Calculated properties

Within DFT (PBEsol), Ga2PAs in P3m1 (-3% biaxial strain in the (10-10) plane) is found to have an energy relative to the unstrained cell of 21.71 meV/atom and a mean in-plane stress, positive in tension of -5.482 GPa. Within DFT (PBE), double perovskite Cs2AgAsCl6 in Fm-3m (under uniaxial strain of +1.2% in the [001] direction) is found to have an energy relative to the unstrained cell of 0.219 meV/atom and a uniaxial stress, positive in tension of 0.227 GPa. A sheet of ZrSnTe4 (+1.6% biaxial strain in its plane) was studied in PET-OMat-S (machine-learned potential), where its energy relative to the unstrained cell equals 3.368 meV/atom and its mean in-plane stress, positive in tension equals 0.669 N/m. Within SevenNet-l3i5+D3(BJ) (machine-learned potential), WMoS2Se2 in P3m1 (-1.2% biaxial strain in the (0001) plane) is found to have an energy relative to the unstrained cell of 3.921 meV/atom and a mean in-plane stress, positive in tension of -2.846 GPa. AuHO in Aem2 ((100) biaxial strain, ε = -0.8%) was studied in PBE+D3(BJ), where its energy relative to the unstrained cell equals 0.466 meV/atom and its mean in-plane stress, positive in tension equals -0.482 GPa. Within DFT (PBEsol), CdZnSe2 in R3m ((0001) biaxial strain, ε = +1.5%) is found to have an energy relative to the unstrained cell of 3.040 meV/atom and a mean in-plane stress, positive in tension of 1.420 GPa. Within PBE+D3(BJ), cubic gallium arsenide (+1.6% strain along the [110] axis, no transverse cell relaxation) is found to have an energy relative to the unstrained cell of 2.358 meV/atom and a uniaxial stress, positive in tension of 2.013 GPa. Within PBE+D3, LiCuBr2 in P-4m2 (-0.75% biaxial strain in the (001) plane) (remark: doubtful: it relaxed to a cell whose proportions differ from the given one's by over 8%) is found to have an energy relative to the unstrained cell of 0.082 meV/atom and a mean in-plane stress, positive in tension of -0.080 GPa. Within DFT (PBE), a sheet of InGaSSe (biaxially strained in plane by -0.75%) is found to have an energy relative to the unstrained cell of 1.113 meV/atom and a mean in-plane stress, positive in tension of -0.598 N/m. SiGe in R-3m (under biaxial strain of -1.5% in the (11-20) plane, other dimensions fixed) was studied in DFT-LDA, where its energy relative to the unstrained cell equals 6.455 meV/atom and its mean in-plane stress, positive in tension equals -3.452 GPa. Y2Sc3N5 in C2/m (+1.5% biaxial strain in the (001) plane) was studied in DFT (PBEsol), where its energy relative to the unstrained cell equals 6.964 meV/atom and its mean in-plane stress, positive in tension equals 5.982 GPa. Within GFN1-xTB (tight binding), In2GaAlP4 in R3m (-1.2% uniaxial strain along [11-20]) is found to have an energy relative to the unstrained cell of 0.933 meV/atom and a uniaxial stress, positive in tension of -1.037 GPa. Fe2Co3Ni3 in P-4m2 ((001) biaxial strain, ε = +0.75%) was studied in MEAM (force field), where its energy relative to the unstrained cell equals 1.009 meV/atom and its mean in-plane stress, positive in tension equals 1.880 GPa. HfSnO4 in Cmmm ([010]–[001] shear strain: +1.5%) was studied in DFT (PBEsol), where its energy relative to the unstrained cell equals 0.796 meV/atom and its shear stress equals 1.383 GPa. Within rigid-ion Morse (force field), theta-alumina (under uniaxial strain of -1.6% in the [010] direction) is found to have an energy relative to the unstrained cell of 2.303 meV/atom and a uniaxial stress, positive in tension of -5.235 GPa. Within CHGNet 0.3.0 (machine-learned potential), GeSi4 in R3m (under uniaxial strain of -2.25% in the [11-20] direction) is found to have an energy relative to the unstrained cell of 2.377 meV/atom and a uniaxial stress, positive in tension of -1.550 GPa. Within DFT (PBE), a sheet of MoSSe (uniaxial strain ε_yy = -0.8%, y in-plane and ⊥ shortest lattice vector) is found to have an energy relative to the unstrained cell of 0.766 meV/atom and a uniaxial stress, positive in tension of -0.930 N/m. NiAl7 in P-6m2 ((0001) biaxial strain, ε = +1.5%) was studied in PET-OMat-S (machine-learned potential), where its energy relative to the unstrained cell equals 2.796 meV/atom and its mean in-plane stress, positive in tension equals 1.756 GPa. Within PET-MAD-S 1.6 (machine-learned potential), Pb3ZrTi2O9 in Pmm2 ((100) biaxial strain, ε = -1%) is found to have an energy relative to the unstrained cell of 1.535 meV/atom and a mean in-plane stress, positive in tension of -1.866 GPa. Within MACE-MPA-0+D3(BJ) (machine-learned potential), YSc2In2N5 in R-3m (+2% uniaxial strain along [1-100], other dimensions held) is found to have an energy relative to the unstrained cell of 5.349 meV/atom and a uniaxial stress, positive in tension of 6.741 GPa. MnNi2Al in Fm-3m (+1.5% uniaxial strain along [001]) was studied in SevenNet-0 (machine-learned potential), where its energy relative to the unstrained cell equals 0.136 meV/atom and its uniaxial stress, positive in tension equals 0.227 GPa. hexagonal tungsten mononitride in P-6m2 (under biaxial strain of +3% in the (0001) plane, other dimensions fixed) was studied in CHGNet 0.3.0 (machine-learned potential), where its energy relative to the unstrained cell equals 40.79 meV/atom and its mean in-plane stress, positive in tension equals 17.72 GPa. GeSi5N8 in Pm (-1.6% biaxial strain in the (010) plane) was studied in DFT-LDA (remark: doubtful), where its energy relative to the unstrained cell equals 9.480 meV/atom. Hf3ZrO8 in P-4m2 ((100) biaxial strain, ε = +1.6%) was studied in PET-MAD-S 1.6 (machine-learned potential), where its energy relative to the unstrained cell equals 5.437 meV/atom and its mean in-plane stress, positive in tension equals 4.577 GPa. Within EAM (force field), Co2NiCu in Imm2 ([100]–[010] shear strain: +1.2%) is found to have an energy relative to the unstrained cell of 0.284 meV/atom and a shear stress of 0.673 GPa. Sn4GeSi3 in Pmm2 ((010) biaxial strain, ε = +1.2%) was studied in PET-OMat-S (machine-learned potential), where its energy relative to the unstrained cell equals 2.524 meV/atom and its mean in-plane stress, positive in tension equals 1.212 GPa. ZrTi3O8 in P-4m2 (-1.2% biaxial strain in the (110) plane) was studied in rigid-ion Morse (force field), where its energy relative to the unstrained cell equals 3.091 meV/atom and its mean in-plane stress, positive in tension equals -3.401 GPa. CaCd2As2 in P-3m1 ((0001) biaxial strain, ε = +3%) was studied in DFT (PBE), where its energy relative to the unstrained cell equals 13.82 meV/atom and its mean in-plane stress, positive in tension equals 2.965 GPa. Within DFT (PBE), LiBeAs in P4/nmm ((110) biaxial strain, ε = +0.75%) is found to have an energy relative to the unstrained cell of 0.320 meV/atom and a mean in-plane stress, positive in tension of 0.503 GPa. Ce2HfO6 in Immm (+3% strain along the [100] axis, no transverse cell relaxation) was studied in PET-OMat-S (machine-learned potential), where its energy relative to the unstrained cell equals 9.518 meV/atom and its uniaxial stress, positive in tension equals 7.765 GPa. GeBi4Te7 in P-3m1 (under biaxial strain of +3% in the (0001) plane, other dimensions fixed) was studied in GFN1-xTB (tight binding), where its energy relative to the unstrained cell equals 17.80 meV/atom and its mean in-plane stress, positive in tension equals 2.998 GPa. Within DFT (PBEsol), Cs6CuAgO2 in P-6m2 ((0001) biaxial strain, ε = -1%) is found to have an energy relative to the unstrained cell of 0.671 meV/atom and a mean in-plane stress, positive in tension of -0.218 GPa.